MoCl5 adsorbed on a full inhibitor layer of trimethoxy(phenyl)silane (bound by SiPh(OMe)3 → SiC9H13O3* + ½ H2; 1.3 per nm²) on bare W(110) (1.48 nm² cell) was studied in transition-state theory on rev-vdW-DF2//r2SCAN+rVV10 (remark: not checked against measurements; with estimated vibrations), where its Arrhenius activation energy of molecular desorption (400 °C) equals 2.93 eV, its log10 of the rate constant of molecular desorption in s⁻¹ (250 °C) equals -9.6, its log10 of the rate constant of molecular desorption in s⁻¹ (400 °C) equals -3.3 and its log10 of the rate constant of molecular desorption in s⁻¹ (550 °C) equals 0.7. Within rev-vdW-DF2, the reaction CH3NH* → CH3* + NH* on Ru(10-11) is found to have a C-N distance in the transition state (breaking bond) of 1.94 Å, a magnitude of the transition state's imaginary frequency (rigid slab) of 575 cm-1, a net Bader charge on the adsorbate in the transition state of -0.46 e and a zero-point correction to the forward barrier of -0.12 eV. the reaction MoH(Cp)* → Mo(Cp)* + H* on Mo(110) was studied in RPBE//rev-vdW-DF2, where its activation barrier from the adsorbed reactant equals 0.35 eV. Within PBEsol on HSE06 geometries, a nitrogen–nitrogen defect pair (NO–NO) in B4 ZnO (charge -1, spin 1/2, about Cs symmetry, nucleus: O with 4 Zn at 1.96 to 2.02 Å, 3.22 Å from the atom with the most spin, mean of 2 alike) is found to have an isotropic ¹⁷O hyperfine coupling a of -5.68 MHz, an axial ¹⁷O hyperfine coupling b (A∥ = a + 2b) of -3.49 MHz, a quadrupole coupling eQVzz/h of ¹⁷O of 0.28 MHz and a net spin on the atom (in its Voronoi cell) of 0.021 electrons. non-polar orthorhombic (Pbcn) Hf0.5Zr0.5O2 with Y on 6.25% of the cation sites and F on 3.12% of the anion sites (stress-free, one quasi-random Hf15Zr15Y2O62F2 cell) was studied in r2SCAN+rVV10 (remark: not checked against measurements), where its energy relative to the polar Pca21 phase equals 98.1 meV per formula unit. Within PBEsol on r2SCAN+rVV10 geometries, anatase-type TiO2 containing 2 interstitial H and 2 Ti-site In for every 8 formula units (relaxed to zero stress, lowest-energy configuration sampled, SG P1, axes as in ideal anatase, a ≤ b) (remark: this method missed its lab check) is found to have an optical permittivity along a of 5.64, an optical permittivity along b of 5.91 and an optical permittivity along c of 5.29. Within PBEsol ΔSCF on r2SCAN+rVV10 geometries, a Cl atom (in Cl3MoO; bonded to Mo, and to Hf of the surface; Cl-Mo 2.56 Å, Cl-surface Hf 2.62 Å) of the adsorbed product of the step O-H* + MoOCl4 → O-MoOCl3* + HCl on surface-hydroxylated m-HfO2(-111) (2.3 OH_t and 2.3 OH_br per nm²) (coverage = 0.76/nm2) (remark: not checked against measurements; the product may have lower forms) is found to have a core-level Cl 2p3/2 binding-energy shift (relative to Cl bonded to Mo in gaseous MoOCl4) of -2.25 eV. A hydrogen–hydrogen defect pair (H_i–H_i) in hexagonal La2O3 (P-3m1) (charge +2, on the O site with 4 La at 2.37 to 2.45 Å, atom: O with 1 H at 0.99 Å, 6 La at 2.64 to 3.05 Å and 1 O at 2.68 Å, 1.0 Å from the defect) was studied in DFT (r2SCAN), where its Bader charge of O (ground state) equals -1.42 e and its change in the Bader charge of O (from the perfect crystal) equals 0.02 e.